DFT results

amorphous SiO₂ with 4.1 Si-CH₃ groups/nm², surface O atom (bonded to 2 Si, and to Hf of the adsorbate; 1.4 Å below the adsorbate-free surface's top heavy atom; one of 2 alike) beside intact adsorbed HfF4, coverage 0.69 per nm² by r2SCAN ΔSCF on r2SCAN+rVV10 geometries (remark: its lab check passed, but had no case like this; one small patch, and a learned potential made the glass) -> O 1s XPS peak position on a binding-energy scale zeroed at the adsorbate-free surface's vacuum level and calibrated with one measured line 537.62 eV, O 1s binding energy shift relative to the substrate peak 0.29 eV, O 1s BE shift from the substrate line (initial-state part only) 0.30 eV, final-state (screening) contribution to the O 1s binding energy shift from the substrate line -0.01 eV
RhAl [#221], random substitution of rhodium by aluminum, 2.8 per 100 lattice sites, or 6% of the Rh sites by LDA on PBEsol geometries -> electronic density of states at the Fermi energy, N(E_F) 0.35 states/(eV atom)